Simulation summary

| crystal | case | theory | remark | min. N-Al interatomic distance, d_min [Å] | Δδn (normal expansion, relative to clean GB) [Å] |
|---|---|---|---|---|---|
| interstitial N at the Σ5 (310)[001] symmetric tilt grain boundary in θ-CuAl2 | solute coverage 1.1 atoms/nm² | DFT (r2SCAN) | may include another fault beside the boundary | 1.88 | 0.06 |